DFT results

At the GGA-PBE level, YGe2SbTe5 in P3m1 shows a harmonic mean of the directional hole effective masses of 0.169 mₑ.